DFT results

tetragonal Ba3SrB8S16 (P422, no. 89) by DFT (r2SCAN) -> r2SCAN BTE mean free path Λ50 at 50% thermal conductivity accumulation at 300 K 18.8 nm, average lattice thermal conductivity κL at 300 K without isotope scattering (Boltzmann transport equation, r2SCAN) 7.69 W/m-K, fractional four-phonon contribution to the inverse lifetime of heat-carrying phonons at 300 K from Boltzmann transport theory at the r2SCAN level 5 %
BaCuScS3 (Cmcm), temperature: 300 by r2SCAN+rVV10 -> r2SCAN BTE mean free path Λ50 at 50% thermal conductivity accumulation at 300 K 20.9 nm